Q: What does PBEsol+D3(BJ) give for Hg4 Pb3 Se2 Te5 (R3m) (remark: doubtful: it includes the strain energy of another functional's geometry)?
A: The enthalpy of formation is -0.03 eV/atom.

Q: What does PBEsol give for ErAlSi2 (P-3m1)?
A: The enthalpy of formation is -0.50 eV/atom.

Q: What does rev-vdW-DF2 give for Al1 Au2 Cu1 Te4 (P1) (remark: doubtful: it includes the strain energy of another functional's geometry)?
A: The enthalpy of formation is -0.11 eV/atom.

Task: estimate the WC result for Y2Ga4ScAlN8 (Amm2) (remark: doubtful: it includes the strain energy of another functional's geometry).
Answer: enthalpy of formation -1.13 eV/atom

Task: estimate the r²SCAN result for B1 O4 W1 (I4̄).
Answer: enthalpy of formation -2.04 eV/atom

Experiment gives Fe2O3 (R-3c) a formation enthalpy of -824.2 kJ/mol (haematite, 298.15 K).
Q: What does LDA give for alpha-diiron trioxide (remark: doubtful: it includes the strain energy of another functional's geometry)?
A: The enthalpy of formation is -1.30 eV/atom.

Experiment gives HgS (phase not stated) a formation enthalpy of -58.2 kJ/mol (298 K).
Q: What does PET-OMAD-S (machine-learned potential) give for mercury(II) sulfide (P4₂/mnm)?
A: The enthalpy of formation is -0.16 eV/atom.

Q: What does LAK give for Al3 Ga1 In1 N7 Y2 (Cm) (remark: doubtful: it includes the strain energy of another functional's geometry)?
A: The enthalpy of formation is -1.12 eV/atom.

Q: What does SOGGA give for Ge1 Pb2 Te3 (Immm)?
A: The enthalpy of formation is -0.24 eV/atom.

Task: estimate the r²SCAN result for TiCo2 (Cmmm) (remark: doubtful: it includes the strain energy of another functional's geometry).
Answer: enthalpy of formation -0.19 eV/atom

Q: What does PBEsol give for Mg6NiGa2 (P-62m)?
A: The enthalpy of formation is -0.14 eV/atom.

Q: What does rVV10 give for Hf1 Se2 Te2 Ti1 (Cm)?
A: The enthalpy of formation is -0.93 eV/atom.

Q: What does PBEsol give for Cs3SO4Br (P-43m)?
A: The enthalpy of formation is -1.80 eV/atom.

Task: estimate the HSE06 result for dipotassium cyanamide (C2/m).
Answer: enthalpy of formation -0.47 eV/atom

Task: estimate the PBEsol result for As1 Ga1 In1 P1 (I4̄m2).
Answer: enthalpy of formation -0.24 eV/atom

Task: estimate the mBEEF result for Ga3 Li3 Pd1 Sn2 (P6̄2m) (remark: doubtful: it includes the strain energy of another functional's geometry).
Answer: enthalpy of formation -0.44 eV/atom